First-principles data

With GW (G0W0@PBE), we obtain for Y2SSe2 (space group P-6m2) (-1% equibiaxial strain in (0001)) a calculated smallest direct gap of 2.879 eV. With GFN1-xTB (tight binding), we obtain for NbMoSe2S2 (space group P-6m2) a volume of 17.8 Å³ per atom. With GGA-PBEsol, we obtain for ordered In0.5Al0.5N (space group P3m1) a calculated smallest direct gap of 0.567 eV. In the lab, In0.5Al0.5N (alloy, wurtzite, P63mc) shows an optical gap of 2.56 eV (film, sputtered on sapphire, degenerate n-type 10^20-10^21 cm-3, Burstein-Moss shifted). With GGA-PBE, we obtain for ScSn2TaO6 (space group Pmm2) a volume of 14.4 Å³ per atom. With PET-OMAD-S (machine-learned potential), we obtain for KYNiO3 (space group Imm2) a lowest optical phonon at the zone centre (negative if imaginary) of -88.87 cm⁻¹. With GGA-PBE, we obtain for Na4RuPtSb4 (space group C2/m) (remark: without LO-TO splitting) a highest zone-center phonon frequency of 223 cm⁻¹. Calculations on GaAlNP (space group P3m1) (+1.6% equibiaxial strain in (0001)) with SevenNet-l3i5 (machine-learned potential) yield a volume of 15.8 Å³ per atom. Calculations on Si3P4 (space group P6_3/m) with GGA-PBE yield a density of 2.255 g/cm³, a mean distance to the nearest neighbour of 2.259 Å, a lattice constant a of 9.799 Å, a lattice constant c of 3.686 Å and a mean distance from the P site to its 3 nearest neighbours of 2.264 Å.